At the DFT-r2SCAN level, Y2CuP (space group Amm2) shows a DOS(E_F) of 0.49 per eV per atom.
According to DFT-r2SCAN, Y3Fe2Si4 (space group C2/m) has a C11 of 160 GPa, a C12 of 74.1 GPa, a C13 of 41.6 GPa, a C22 of 195 GPa, a C23 of 46.4 GPa and a C33 of 210 GPa.